Computed values

BaCoNi3O8 (space group R-3m) by DFT (PBEsol) (remark: without LO-TO splitting) → ω_max(Γ) 608 cm-1